First-principles data

Task: estimate the hybrid DFT (HSE06) result for a vacancy of N next to interstitial H in BN (F-43m) (charge +1, spin 1/2, about C3v symmetry, nucleus: N with 4 B at 1.49 to 1.58 Å, 2.98 Å from the atom with the most spin, mean of 3 alike).
Answer: principal ¹⁴N hyperfine value (smallest in size) 1.08 MHz, principal ¹⁴N hyperfine value (middle in size) 1.22 MHz, principal ¹⁴N hyperfine value (largest in size) 4.84 MHz and core-polarization part of the isotropic ¹⁴N hyperfine coupling -0.71 MHz

Task: estimate the hybrid DFT (HSE06) result for a nearest-neighbor S_N–Ti_Al pair in wurtzite AlN (P6_3mc) (charge +1, spin 1/2, about Cs symmetry, nucleus: N with 3 Al at 1.86 to 1.88 Å and 1 Ti at 1.99 Å, 1.99 Å from the atom with the most spin, mean of 2 alike).
Answer: principal ¹⁴N hyperfine value (smallest in size) 0.81 MHz, principal ¹⁴N hyperfine value (middle in size) -3.27 MHz, principal ¹⁴N hyperfine value (largest in size) -3.82 MHz and core-polarization part of the isotropic ¹⁴N hyperfine coupling -0.57 MHz